We ran HSE03+SOC on ordered CuBSTe0.5Se0.5 (C2, no. 5) and found that its volume is 17 Å³ per atom.